When Cr$_2$Ru (Fd$\bar{3}$m) (pressure: 3 GPa) is calculated with DFT (PBEsol), the DOS within ~0.2 eV of E$_F$ is 0.753 states/eV per atom. We ran rev-vdW-DF2 on Ta$_5$Al (C2/m) and found that its DOS within ~0.2 eV of E$_F$ is 0.828 states/eV per atom. When Zr$_2$MoSi$_2$ (P4/mbm) is calculated with BEEF-vdW, the DOS within ~0.2 eV of E$_F$ is 0.373 states/eV per atom. When MoMnRuZn (F$\bar{4}$3m) (same cell size and shape as MoMnFeZn) is calculated with rVV10, the DOS within ~0.2 eV of E$_F$ is 0.841 states/eV per atom, the mean carrier speed at the Fermi energy is 2.536 10⁵ m/s, the spin polarization near the Fermi level is -60.08 % and the max. atomic spin moment m$_s$ is 0.727 μ_B. When FeCo3Au3 (Cm) (+1.5% uniaxial strain along [100]) is calculated with r2SCAN meta-GGA, the DOS within ~0.2 eV of E$_F$ is 0.579 states/eV per atom, the spin polarization near the Fermi level is -56.74 %, the max. atomic spin moment m$_s$ is 3.162 μ_B, the ΔE vs. the undeformed cell is 0.710 meV atom⁻¹ and the stress along the uniaxial loading direction (positive for tension) is 0.930 GPa. We ran vdW-DF-C09 on Hf$_2$TaS$_2$Se$_4$ (P3m1) ([0001] axis strained uniaxially by +1.6%) and found that its DOS within ~0.2 eV of E$_F$ is 0.305 states/eV per atom. We ran DFT (PBEsol) on Sc3ZnN (Cmcm) and found that its DOS within ~0.2 eV of E$_F$ is 0.961 states/eV per atom. When InGa$_2$Se$_4$ (P$\bar{4}$2m) (+2.4% equibiaxial strain in (100)) is calculated with MS2, the DOS within ~0.2 eV of E$_F$ is 0.315 states/eV per atom.